Formula  Case  Theory  Remark  Distance from the sheet's mid-plane [Å]
isolated Nb atom on substrate-free 1T-PtSe2 single layer with a cross-layer Se vacancy pair on nearest-neighbour top and bottom sites  where it lands  r2SCAN+rVV10  this method missed its lab check  0.62